* amorphous gallium-zinc oxide (1:5 Ga:Zn), Zn atom (bonded to 4 O; 3.07 Å from the defect) at an O vacancy holding one H (charge -1; as H on metal; the missing O was bonded to 4 Zn; nearest metals Zn at 1.6 Å, Zn at 1.8 Å, Zn at 2.1 Å, Zn at 2.3 Å and Zn at 3.1 Å): HSE06 on r²SCAN geometries (remark: such values missed their lab check; a learned potential made the glass; it may ionize in a larger cell; metals trap two of the electrons, and in HSE06 such forms are almost never as stable as charge +1) C_Q(⁶⁷Zn) 29.6 MHz
* amorphous indium-zinc oxide (1:5 In:Zn), Zn atom (bonded to 3 O; to 4 O without the defect; 2.08 Å from the defect) at an O vacancy (charge 0; the missing O was bonded to 1 In and 3 Zn; nearest metals Zn at 1.7 Å, In at 1.8 Å, Zn at 2.1 Å, Zn at 2.2 Å and Zn at 3.2 Å): DFT (r2SCAN) (remark: such values missed their lab check; a learned potential made the glass; includes a lasting rearrangement of the glass; the sign means little, as η is near 1) C_Q(⁶⁷Zn) 20.9 MHz, quadrupolar asymmetry parameter η_Q 0.95
* amorphous oxide with a metal composition of In:Ga:Zn = 2:1:3, Zn atom (bonded to 4 O; to 3 O without the defect; 3.81 Å from the defect) at interstitial H (charge -1; as a hydroxyl; nearest metals Ga at 2.3 Å, Zn at 2.6 Å, Ga at 2.6 Å, In at 2.8 Å and In at 2.8 Å): HSE06 on r²SCAN geometries (remark: such values missed their lab check; a learned potential made the glass; metals trap two of the electrons, and in HSE06 such forms are almost never as stable as charge +1; includes a lasting rearrangement of the glass) C_Q(⁶⁷Zn) 25.9 MHz
* amorphous In-Ga-Zn oxide (In:Ga:Zn = 5:1:6), Zn atom (bonded to 5 O; 3.38 Å from the defect) at interstitial H (charge -1; as H on metal; nearest metals Zn at 1.6 Å, In at 2.0 Å, In at 3.3 Å, In at 3.3 Å and Zn at 3.4 Å): LAK on r²SCAN geometries (remark: such values missed their lab check; a learned potential made the glass; usually not the lowest form at this charge) C_Q(⁶⁷Zn) -4.8 MHz
* amorphous indium-zinc oxide (1:2 In:Zn), Zn atom (bonded to 4 O; 2.85 Å from the defect) at an O vacancy holding one H (charge +1; as H on metal; the missing O was bonded to 2 In and 2 Zn; nearest metals Zn at 1.9 Å, In at 2.0 Å, Zn at 2.3 Å, In at 2.4 Å and Zn at 3.3 Å): DFT (r2SCAN) (remark: such values missed their lab check; a learned potential made the glass) C_Q(⁶⁷Zn) 29.4 MHz, quadrupolar asymmetry parameter η_Q 0.73
* amorphous indium-zinc oxide (1:3 In:Zn), Zn atom (bonded to 4 O; 3.74 Å from the defect) at interstitial H (charge -1; as H on metal; nearest metals Zn at 1.6 Å, Zn at 2.4 Å, Zn at 2.4 Å, Zn at 2.7 Å and Zn at 3.2 Å): LAK on r²SCAN geometries (remark: such values missed their lab check; a learned potential made the glass; usually not the lowest form at this charge; includes a lasting rearrangement of the glass) C_Q(⁶⁷Zn) -13.8 MHz
* amorphous gallium-zinc oxide (1:1 Ga:Zn), Zn atom (bonded to 4 O; 3.74 Å from the defect) at an O vacancy (charge 0; the missing O was bonded to 1 Ga and 2 Zn; nearest metals Zn at 1.4 Å, Ga at 1.7 Å, Zn at 1.9 Å, Ga at 3.1 Å and Ga at 3.4 Å): LAK on r²SCAN geometries (remark: such values missed their lab check; a learned potential made the glass) C_Q(⁶⁷Zn) 39.1 MHz
* amorphous oxide with a metal composition of In:Ga:Zn = 1:3:6, Zn atom (bonded to 4 O and 1 H; to 5 O without the defect; 1.87 Å from the defect) at an O vacancy holding one H (charge -1; as H on metal; the missing O was bonded to 2 Ga and 2 Zn; nearest metals Zn at 1.8 Å, Zn at 2.2 Å, Ga at 2.7 Å, Ga at 3.1 Å and Ga at 3.4 Å): DFT (r2SCAN) (remark: such values missed their lab check; a learned potential made the glass; it may ionize in a larger cell; metals trap two of the electrons, and in HSE06 such forms are almost never as stable as charge +1; the sign means little, as η is near 1) C_Q(⁶⁷Zn) -14.4 MHz, quadrupolar asymmetry parameter η_Q 0.90